First-principles data

When CuMgInTe3 (C2221) is calculated with HSE, the net spin moment is 0.00 μB per atom.
We ran r²SCAN on Ba3Lu4O9 (No. 146) and found that its net spin moment is 0.00 μB per atom.
When SbP3O9 (No. 9) is calculated with HSE, the net spin moment is 0.00 μB per atom.
We ran r2SCAN+rVV10 on Zr3AlC2 MAX phase (No. 194) and found that its net spin moment is 0.00 μB per atom.
We ran HSEsol on K8Ag8YBi7Cl40 (No. 2) and found that its net spin moment is 0.00 μB per atom.
We ran r²SCAN on Li4Cu3Ni3Te2O16 (C2) and found that its net spin moment is 0.00 μB per atom.
We ran rev-vdW-DF2 on Mg2In2S5 (No. 164) and found that its net spin moment is 0.00 μB per atom.
When OsCu48Sn15 (Fmm2) is calculated with r²SCAN, the net spin moment is 0.00 μB per atom.
We ran r2SCAN+rVV10 on Zn4SeS3 (R3m) and found that its net spin moment is 0.00 μB per atom.
We ran r²SCAN on Ag2InBSe4 (No. 82) and found that its net spin moment is 0.00 μB per atom.
We ran r²SCAN on Ho3Ni6Ga2 (No. 229) (remark: 4f moments left out) and found that its net spin moment is 0.00 μB per atom.
We ran r2SCAN+rVV10 on CaZrNi2As2 (No. 164) and found that its net spin moment is 0.00 μB per atom.
When MgGeTeO6 (No. 163) is calculated with r2SCAN+rVV10, the net spin moment is 0.00 μB per atom.
We ran r2SCAN+rVV10 on HgCTe (No. 51) and found that its net spin moment is 0.00 μB per atom.
When AgIn2SbTe2 (Cm) is calculated with r2SCAN+rVV10, the net spin moment is 0.00 μB per atom.
When Hf2Mn3Ir (R-3m) is calculated with r²SCAN (remark: the magnetic order is undecided), the net spin moment is 0.00 μB per atom.
We ran r²SCAN on TbNiZn (No. 189) (remark: 4f moments left out) and found that its net spin moment is 0.00 μB per atom.
We ran r²SCAN on PuScB4 (No. 191) and found that its net spin moment is 0.00 μB per atom.
When AgSn2Sb3 (No. 9) is calculated with r2SCAN+rVV10, the net spin moment is 0.00 μB per atom.
We ran GGA-PBEsol on YZrSb (No. 139) and found that its net spin moment is 0.00 μB per atom.
When Bi2TeS2 (No. 160) is calculated with HSE06+D3, the net spin moment is 0.00 μB per atom.
We ran vdW-DF-cx on SnSi4Te4Se (R3m) and found that its net spin moment is 0.00 μB per atom.
When NaP (P212121) is calculated with r²SCAN, the net spin moment is 0.00 μB per atom.
When PuCo2B2 (No. 139) is calculated with r²SCAN, the net spin moment is 1.02 μB per atom.